| formula | space group | system | functional | remark | formation enthalpy [eV atom⁻¹] |
|---|---|---|---|---|---|
| monoclinic Hf$_{5}$TiSi$_{6}$ | C2 | - | PBEsol | - | -0.88 |
| monoclinic Sn$_{3}$S$_{4}$Se$_{2}$ | C2/m | atomically thin sheet, layer count 1 | rev-vdW-DF2 | - | -0.38 |
| monoclinic Sn$_{2}$SiSe$_{3}$S | Cm | - | WC | doubtful: it includes the strain energy of another functional's geometry | -0.38 |
| triclinic copper zinc silicon selenide | P1 | - | r2SCAN | - | -0.48 |
| monoclinic IrPt$_{2}$S$_{6}$ | C2/m | - | LDA | doubtful: it includes the strain energy of another functional's geometry | -0.47 |
| cubic TaRu$_{2}$ | Fd$\bar{3}$m | - | PBEsol | - | -0.04 |
| monoclinic Y$_{2}$OS$_{2}$ | P2$_{1}$/c | - | HSE06 | - | -2.87 |
| hexagonal MnCuGa | P6$_{3}$/mmc | - | r2SCAN | - | -0.19 |